1. Cl-substituted 2H-WSe2 (P63/mmc, 1% of Se replaced, N_Cl = 3.2×10²⁰ cm⁻³), bulk layered compound, periodic impurities in the neutral charge state, lattice vectors from r2SCAN+rVV10 before doping, SOC off: TASK on r2SCAN+rVV10 geometries (remark: the same calculation in HSE06 missed its lab check) optical effective mass along c (undoped host with as many electrons in rigid bands) 0.568 m_e, optical effective mass perpendicular to c (undoped host with as many electrons in rigid bands) 0.575 m_e
2. solid Ga(C8H14NO)(NMe2)2 (C8H14NO has SMILES CC([O-])=CC(C)=NC(C)C), P21/c molecular crystal with 4 formula units in the primitive unit cell: rev-vdW-DF2 (remark: this method missed its lab check on differences between like compounds) change in zero-point energy on sublimation -5.9 kJ/mol
3. N on O's site near the interface of amorphous Al2O3 on amorphous InGa3Zn2O8, 0.7 Å into the amorphous Al2O3 from interface 1, at a site bonded to 3 Al: TASK (remark: one site in one model; includes a wider rearrangement of the stack; not converged with the cell's size; its depth differs with its charge; the same calculation in HSE06 missed its lab check) effective correlation energy U (charge +2) 0.66 eV
4. reaction in which two HF molecules split the Si–C bond of Si(OH)2F–CH3 (a cluster model of a low-dielectric-constant organosilicate) in water, 3 additional explicit water molecules, 1 M preassociated etchant, associative pathway: DLPNO-CCSD(T)/CBS//B3LYP-D4 plus ωB97M-V/SMD solvation (remark: this method missed its lab check) Gibbs energy of the product complex relative to the separated reactants (25 °C) -93.4 kJ/mol
5. Zn diffusion along the coincidence interface of Cu(111) with C-terminated 3C-SiC(-1-1-1), 13:9 surface unit cells, twist angle 13.9°, in-plane strain in SiC of -1.4% and -1.4%: DFT-PBEsol (remark: the same calculation in r2SCAN missed its lab check; an idealized interface) activation energy including any defect formation (along [-101]) 1.24 eV, activation energy including any defect formation (along [1-21]) 1.24 eV, activation energy in the easiest direction minus the bulk's -0.77 eV, activation energy in the easiest direction minus the bulk's, plus the segregation energy -0.83 eV
6. Os2Al3 (I4/mmm), freestanding 0.44 nm thick membrane with (110) surface orientation, made, conduction along [1-10] at 300 K, 2 atomic planes thick: DFT-r2SCAN (remark: not checked against measurements) ballistic conductance per width 2.07 G₀/nm, ballistic conductance per cross-sectional area 0.365 ×10¹⁵ S/m², ratio to the bulk's ballistic conductance per area 0.655, ratio to the bulk's conductivity (at the same constant relaxation time) 0.231
7. In4AsP3 (P-43m), interstitial platinum (Pt_i), atomically ordered alloy, growth limit most favourable to defect formation, platinum chemical potential of -1.37 eV measured from the element: r2SCAN+rVV10 with HSE06 band edges (remark: a lower state may be missing; an unsure finite-size correction; not checked against measurements) formation energy with Fermi level at valence band top (charge +3) 3.09 eV
8. rearranged form of amorphous SiO2 with F, one impact of a neutral 25 eV Kr atom, incident along the normal, on a line that passes 0.56 Å from F 1.4 Å below the top and 0.92 Å from Si 2.3 Å below the top, slab at 0 K: r2SCAN molecular dynamics (remark: the total energy wasn't well conserved; the slab is thin for this impact; one trajectory, not a mean; a learned potential made the glass) kinetic energy of the atoms that stay (at the run's end, after 491 fs) 4.17 eV, gain in potential energy (at the run's end, after 491 fs) 6.75 eV, energy carried off by the damping that stands for the surrounding solid (at the run's end, after 491 fs) 13.11 eV
9. monoclinic (P21/c) Hf0.5Zr0.5O2 with Sc on 3.12% of the cation sites and H on 1.56% of the anion sites, stress-free, one quasi-random Zr16Hf15ScO63H cell: DFT-r2SCAN (remark: not checked against measurements) energy relative to the polar Pca21 phase -57.5 meV per formula unit
10. CH3CH2I* → C2H5* + I* on Rh(111) precovered with 9.9 CO/nm², lateral cell area: 1.01 nm²: harmonic transition-state theory on r2SCAN+rVV10//rev-vdW-DF2 (remark: the same calculation in rev-vdW-DF2 missed its lab check on clean surfaces' barriers; the slab's lower magnetic state isn't used) log10 of the forward rate constant in s⁻¹ (200 °C) 3.4, log10 of the forward rate constant in s⁻¹ (300 °C) 5.0, log10 of the forward rate constant in s⁻¹ (400 °C) 6.1, log10 of the backward rate constant in s⁻¹ (300 °C, per site at unit coverages) 2.5
11. Al(CH3)3 + CH3SH → Al(CH3S)(CH3)2 + CH4 (gas-phase protonolysis): ωB97X-D3(BJ) activation entropy at 298 K and 1 bar (from separated reactants, singlet path) -166.9 J/(mol K), zero-point contribution to the activation enthalpy (from separated reactants, singlet path) 2.2 kJ/mol
12. bilayer of SnSSe (Se-Sn-S from the bottom) on SnSSe (S-Sn-Se from the bottom) midway between AbC AcB and AbC BaC stacking, stacking listed bottom to top, anions in uppercase: DFT (LDA) (remark: not checked against measurements) energy relative to AbC AcB stacking 26.17 meV per unit cell, interlayer spacing between the facing atomic planes 2.998 Å